r²SCAN run on 2H-tungsten diselenide, vacancy–hydrogen complex (Va_{W}–Hᵢ), 2H polytype, at the measured lattice, charge -1 (remark: such values missed their lab check, which had only other elements; the ground state's spin is unsure) finished: initial-state Se 3d binding-energy shift from the perfect crystal (one atom 2.3 Å from the defect's centre) = -1.06 eV, initial-state Se 3d binding-energy shift from the perfect crystal (mean over 3 atoms 2.4 Å from the defect's centre) = -1.08 eV, initial-state W 4f binding-energy shift from the perfect crystal (mean over 2 atoms 2.5 Å from the defect's centre) = -0.26 eV, initial-state Se 3d binding-energy shift from the perfect crystal (mean over 2 atoms 3.4 Å from the defect's centre, the lower in value of 2 sorts there) = -1.07 eV, initial-state Se 3d binding-energy shift from the perfect crystal (mean over 2 atoms 3.4 Å from the defect's centre, the higher in value of 2 sorts there) = -0.24 eV, initial-state W 4f binding-energy shift from the perfect crystal (mean over 2 atoms 3.4 Å from the defect's centre) = -0.11 eV